Computed values

amorphous InGaZnO₄, O atom (neighbours Ga at 1.85 Å (which has 5 O), Ga at 1.89 Å (5 O), Zn at 1.92 Å (5 O); 3.03 Å from the defect) at an O vacancy holding two H (charge 0; as two H on metals; the missing O was bonded to 1 Ga and 2 Zn; nearest metals Zn at 1.5 Å, Zn at 2.7 Å, Zn at 2.8 Å, Zn at 3.5 Å and Ga at 3.5 Å) | HSE06 ΔSCF on r2SCAN geometries (remark: not checked against measurements; a learned potential made the glass; the structure isn't a minimum in HSE06; includes a lasting rearrangement of the glass) | O 1s core-level shift (CLS) from the mean O binding energy in the pristine film -0.33 eV